With LAK, we obtain for Tl substituting for In (next to 2 As and 2 Te) in AgIn3As2Te2 (P-4m2) (1 in 12) a calculated gap between filled and empty levels of 0.116 eV.
Calculations on a neutral Ta vacancy (site 3 of 3) in intermetallic Ta₅Cr (Cmmm, No. 65) (24-atom cell) with r²SCAN+rVV10 yield a density of states within about 0.4 eV of the Fermi level of 1.108 states/eV per atom.
Calculations on the (010) surface of Sc2SbBi (Pbcm) (10.8 Å film) with DFT-LDA yield a density of states within about 0.2 eV of the Fermi level of 0.215 states/eV per atom.
With r²SCAN+D3(BJ), we obtain for scandium bismuth selenide (ScBiSe₃) (Cm, No. 8) a lattice constant a of 6.898 Å, a lattice constant b of 3.983 Å, a lattice constant c of 9.856 Å, a density of 6.190 g/cm³, a mean distance to the nearest neighbour of 2.743 Å and a mean distance from Bi to its 6 nearest neighbours of 2.956 Å.
With r2SCAN meta-GGA, we obtain for In2TeS (Pmn21) (remark: doubtful: it relaxed to a cell whose proportions differ from the given one's by over 8%) a bulk modulus of 21 GPa.
With r2SCAN meta-GGA, we obtain for Y₆Ga₂SeS₁₁ (Cm, No. 8) a calculated band gap of 2.43 eV.
Calculations on neutral antisite Ge on the vanadium sublattice in half-Heusler VCoGe (24-atom cell, from the pure elements) with GGA-PBEsol yield a formation energy of 1.46 eV.
With DFT-LDA, we obtain for the (112̄0) face of barium platinum telluride (BaPtTe) (P6₃/mmc, No. 194) (9.2 Å film) (remark: doubtful: it includes the strain energy of another functional's geometry) a surface energy of 0.71 J/m2.
With GGA-PBEsol, we obtain for intermetallic Hf₂NbGa (P4/mmm, No. 123) a volume of 18.6 Å³/atom.
With r²SCAN+SOC, we obtain for neutral N at an interstitial site in intermetallic PdAg (P6̄m2, No. 187) (36-atom cell) a density of states within about 0.4 eV of the Fermi level of 0.426 states/eV per atom.
With r2SCAN meta-GGA, we obtain for MgCd₂ZnS₃Te (Pm, No. 6) a volume of 25.4 Å³/atom.
With HSE06 hybrid DFT, we obtain for a neutral Cl vacancy (site 1 of 3) in HMnCl3 (P-1) (30-atom cell, from the pure elements) (remark: not the ground state; doubtful: it includes the strain energy of another functional's geometry) a formation energy of 2.54 eV.
Calculations on a neutral Cd vacancy (next to 4 Se) in Mg₂Cd₂Se₃Te (R3m, No. 160) (32-atom cell) with HSE06 hybrid DFT (remark: doubtful: the moment doesn't fit the electron count, so bands are partly filled on this k-mesh) yield a calculated widest gap near the Fermi level of 1.813 eV, a calculated gap between filled and empty levels of 0.000 eV, a net spin moment of the cell of 1 μB and a largest spin moment on one atom of 0.268 μB.
Calculations on the (010) surface of KAsF6 (C2/m) (7.7 Å film) with HSE06 hybrid DFT yield an electron affinity of 3.01 eV.
Calculations on Sc₃GeTe₂ (C2/c, No. 15) with r2SCAN meta-GGA yield a shortest distance between two atoms of 2.719 Å.
With LAK, we obtain for Ni substituting for Cu in NbCo2Cu (Fm-3m) (1 in 8) (remark: doubtful: it includes the strain energy of another functional's geometry) a substitution energy of 0.36 eV.